Within PBEsol, MgCd3S2Se2 (Cm) is found to have a minimum interatomic distance of 2.438 angstrom.

Ru₃Ga₄ (C2/m) was studied in PBEsol, where its minimum interatomic distance equals 2.492 angstrom.

ordered Ge₀.₅Si₀.₅O₂ (Pc) was studied in PBE, where its minimum interatomic distance equals 1.625 angstrom.

Within PBEsol, PdSeS (P2₁/c) is found to have a minimum interatomic distance of 2.082 angstrom.

Within PBE, Li2ScBiS4 (C2/m) is found to have a minimum interatomic distance of 2.609 angstrom.

Within PBEsol, K₂BiSbTe₄ (C2/m) is found to have a minimum interatomic distance of 3.068 angstrom.

PbZnO₂ (P2₁/m) was studied in r2SCAN, where its minimum interatomic distance equals 1.920 angstrom.

Within r2SCAN, Ti2SiGe (C2/m) is found to have a minimum interatomic distance of 2.587 angstrom.

TiW6 (C2/m) was studied in PBEsol, where its minimum interatomic distance equals 2.702 angstrom.

Within PBEsol, NiFe (C2/m) is found to have a minimum interatomic distance of 2.425 angstrom.

Within PBE, AlTaN₂O (Cc) is found to have a minimum interatomic distance of 1.773 angstrom.

LaYO₃ (P2₁/m) was studied in LDA, where its minimum interatomic distance equals 2.201 angstrom.

Within PBEsol, ordered Zr₀.₅Ti₀.₅S₂ (P2₁/m) is found to have a minimum interatomic distance of 2.395 angstrom.

VMoGe4 (P21/m) was studied in PBEsol, where its minimum interatomic distance equals 2.504 angstrom.

BiSbSTe2 (C2/m) was studied in PBE, where its minimum interatomic distance equals 2.718 angstrom.

Within r2SCAN, ordered AlAs₀.₇₅Sb₀.₂₅ (Cm) is found to have a minimum interatomic distance of 2.441 angstrom.